DFT results

Pt₂Ag₃Au₄ (space group C2/m, No. 12)
functional: r²SCAN
average volume per atom: 16.9 Å³ per atom

ZrPtIn₅ (space group P4/mmm, No. 123)
functional: r²SCAN
average Bader charge of Zr: 1.20 e
average Bader charge of Pt: -1.30 e
average Bader charge of In: 0.02 e

Zr₃RuGa₃ (space group C2/m, No. 12)
functional: r²SCAN
number of electrons in occupied 4p states per Ga atom: 2.4
centroid of the occupied Ga 4p PDOS (E_F = 0): -2.50 eV

CaYAuGa (space group P4mm, No. 99)
functional: r²SCAN
formation enthalpy: -0.72 eV/atom